PET-MAD-S 1.6 (machine-learned potential) gives half-Heusler TiPtGe a formation energy per atom of -0.98 eV per atom.

DFT (PBEsol) gives trigonal SnPb4C3Ge2 (P3m1) a calculated density of 8.549 g cm⁻³, an average nearest-neighbor distance of 2.355 Å, a cell parameter a of 3.568 Å, a cell parameter along the c axis of 19.89 Å and a d_avg (Pb site to first-shell neighbours) of 2.258 Å.

GFN1-xTB (tight binding) predicts that NbSi7C8 (P3m1) (+3% biaxial strain in the (0001) plane, other dimensions held) has a calculated band-gap energy of 0.00 eV.

optB88-vdW gives orthorhombic Pt2GeSi (Pmn21) (shear strain of +3.6% between the [001] and [100] directions) a density of electronic states g(E) within roughly 0.2 eV on either side of the Fermi level of 0.242 states/eV per atom.

PBE+U predicts that Dy2CoPtO6 (P21/c) (remark: 4f levels left out) has a calculated k-mesh bandgap (can be wider than the actual bandgap, values under 0.1 eV given as 0) of 1.79 eV.

MACE-MPA-0 (machine-learned potential) gives Ba2OsAlO6 (Fm-3m) (remark: not the ground state) an aggregate compressional wave velocity VP of 5.765 km s⁻¹, a shear sound speed (polycrystalline) of 3.118 km s⁻¹ and a Debye characteristic temperature from elastic data of 443.0 K.

MEAM (force field) gives B2 iron monoaluminide (-1.2% equibiaxial strain in (001)) (remark: without LO-TO splitting) a highest-frequency Γ mode without LO–TO splitting of 234 cm⁻¹.

B3LYP gives trigonal LiMgAlF6 (P-31c) a calculated Eg (direct) of 10.16 eV.

PBE+D3(BJ) gives trigonal Au2Cu (P-3m1) (-0.75% equibiaxial strain in (0001)) a density of electronic states g(E) within roughly 0.2 eV on either side of the Fermi level of 0.289 states/eV per atom, an average band velocity magnitude at EF of 11.38 10⁵ m/s, an E(ε) − E(0) of 1.417 meV atom⁻¹ and a half-trace of the in-plane stress tensor (compression negative) of -1.965 GPa.

PET-OMat-S (machine-learned potential) gives SiC (C2/m) a formation energy per atom of 0.46 eV per atom. Experimentally, SiC (phase not stated) has a formation enthalpy of -65.3 kJ/mol (298 K).

DFT (PBE) predicts that η-AuSn4 (Ccce) (+1.6% (010) biaxial strain, out-of-plane dimension fixed) (remark: doubtful) has an E(ε) − E(0) of 3.942 meV atom⁻¹.

DFT-LDA gives K2Li8TaNbO10 (P1) (+1.6% biaxial strain in the (010) plane) a cell parameter a of 5.788 Å, a b-axis lattice constant of 5.776 Å, a cell parameter along the c axis of 8.139 Å, a calculated density of 4.077 g cm⁻³, an average nearest-neighbor distance of 1.961 Å and a shortest Ta–neighbor distance in the first coordination shell of 1.878 Å.

r2SCAN+rVV10 gives rhombohedral MoSiC2 (R3m) (remark: doubtful: it includes the strain energy of another functional's geometry) a formation energy per atom of 0.22 eV per atom.

DFT (PBEsol) predicts that orthorhombic TiTaNbRu3 (Amm2) (-3.6% (010) biaxial strain, out-of-plane dimension fixed) has a density of electronic states g(E) within roughly 0.2 eV on either side of the Fermi level of 0.741 states/eV per atom, an E(ε) − E(0) of 78.37 meV atom⁻¹ and a half-trace of the in-plane stress tensor (compression negative) of -24.58 GPa.

DFT-LDA gives monoclinic NbPtS2Se2 (C2/m) a formation energy per atom of -0.66 eV per atom.

PBE+rVV10L predicts that a two-dimensional (2D) nanosheet of MoTiS2Te2 has a density of electronic states g(E) within roughly 0.2 eV on either side of the Fermi level of 0.859 states/eV per atom.

BLYP gives h-boron nitride (P63/mmc) (+1% equibiaxial strain in (0001)) (remark: doubtful) a direction-averaged hole mass mh (harmonic mean) of 0.989 mₑ.

DFT (PBE) gives CdIn2GeO6 (P-6m2) (at 16 GPa) a cell parameter a of 3.436 Å, a cell parameter along the c axis of 11.91 Å, a calculated density of 6.965 g cm⁻³ and an average nearest-neighbor distance of 1.969 Å.

PBE+D3 gives tetragonal K3ZnH5 (I4/mcm) a calculated Eg (direct) of 3.763 eV.

DFT (PBE) gives wurtzite mercuric sulfide (P63mc) a calculated density of 7.128 g cm⁻³, an average nearest-neighbor distance of 2.598 Å, a cell parameter a of 4.249 Å, a cell parameter along the c axis of 6.933 Å and an average nearest-neighbor distance at the 4-coordinate Hg site of 2.601 Å. As measured, HgS (α (cinnabar), P3121) has a density of 8.187 g/cm³.

DFT (PBEsol) predicts that tetragonal La4FeRu3Si4 (I-42m) (at the lattice parameters of La4Mn3FeSi4) has an average nearest-neighbor distance of 2.572 Å and an average nearest-neighbor distance at the 4-coordinate Ru site of 2.377 Å.

PET-MAD-S 1.6 (machine-learned potential) predicts that monoclinic ZrTiH2 (Pm) has a formation energy per atom of -0.41 eV per atom.

PET-OMat-S (machine-learned potential) predicts that alpha-NiS (P63/mmc) (+1.2% biaxial strain in the (11-20) plane) has an E(ε) − E(0) of 1.350 meV atom⁻¹ and a half-trace of the in-plane stress tensor (compression negative) of 1.377 GPa.

DFT (PBE) predicts that YIn3N4 (Cmmm) (+1.5% biaxial strain in the (100) plane, other dimensions held) has an average nearest-neighbor distance of 2.385 Å, a shortest N–neighbor distance in the first coordination shell of 2.355 Å and a maximum first-shell bond length around nitrogen of 2.446 Å.